According to ωB97M-V/SMD//B3LYP-D4, the first transition state in the aqueous cleavage of the Ge-Ge bond of GeH(GeH3)2-GeH3 (a cluster model of germanium) by acid hydrolysis with H3O⁺ (3 further explicit waters, etchant at 1 mol/L, dissociative path; at this point: Ge-Ge breaks and H transfer) has a Ge-Ge Wiberg bond order (bond to the leaving group) of 0.48, an intrinsic atomic orbital charge on the central Ge of 0.18 e and an intrinsic atomic orbital charge on the leaving Ge of 0.45 e.